Computed values

Calculations on CrV2CN2 (space group Fmmm) (+1% biaxial strain in the (001) plane) with PBEsol+DMFT yield a maximum dynamically screened moment of a d shell in the paramagnetic state of 0.937 Bohr magnetons, an instantaneous d-shell moment (maximum over sites) of 2.080 Bohr magnetons and a ratio of the quasiparticle effective mass to the band mass of 1.771.